We ran LDA on Pt3CoAl4 (R3) (remark: doubtful: it includes the strain energy of another functional's geometry) and found that its formation energy is -0.9 eV/atom.

When rutile WO2 is calculated with vdW-DF-cx, the formation energy is -2.1 eV/atom. As measured, WO2 (P21/c) has a formation enthalpy of -589.9 kJ/mol (298 K).